Simulation summary

Crystal  Symmetry  System  Functional  Remark  Result
trigonal TaPtSe2Te2  No. 164  -  vdW-DF-C09  -  bulk modulus 52 GPa
monoclinic moly disulfide  No. 12  -  HSE06  -  theoretical band gap 0.00 eV
monoclinic Ta6W  No. 12  biaxially strained by +3% in the (010) plane  EAM (force field)  -  volume 18.0 Å³ per atom
LaMnNP  P4/nmm  -  PBEsol+SOC  -  density of states within about 0.2 eV of the Fermi level 0.479 states/eV per atom; largest spin moment on one atom 1.442 μB; largest orbital moment on one atom, in size 0.013 μB
monoclinic Co6SiGe3  No. 8  uniaxial strain ε = -3.6% along [001]  r2SCAN  -  longest distance from Si to its first shell of neighbours 2.491 Å; mean transverse strain 1.170 %
rhombohedral Zn3CrO6  No. 146  -  HSE06  -  theoretical smallest direct gap 1.576 eV; median energy of the optical transitions 4.040 eV
trigonal TaMoCo8Al2  No. 156  -  r2SCAN  doubtful  elastic constant C44 22.53 GPa; Poisson's ratio (Hill average) 0.411; longitudinal speed of sound in a polycrystal 5.021 km/s; transverse speed of sound in a polycrystal 1.951 km/s; elastic Debye temperature 285.4 K
monoclinic Ba4Zn2N2AsP  No. 6  -  PBEsol  -  volume 24.8 Å³ per atom